Computed values

We ran r2SCAN+rVV10 on the band of the skeletal bend at CH bonded to two C and Mg (mixed with the bend of CH bonded to two C and Mg; the higher in wavenumber of 2 such; 2 modes per cell) at the reacting site after the step O-SiMe3* + MgCp2 → O-Mg(C5H5)* + Si(C5H5)Me3 (earlier: SiMe3(NMe2) binds at O-H and loses NMe2 as HNMe2) on α-cristobalite SiO₂(101) surface with 4.9 single silanol groups per nm² (1.6 nm² surface cell) (remark: not checked against measurements; the product may have lower forms) and found that its infrared intensity (per cell, field normal to the surface) is 0.1 km/mol.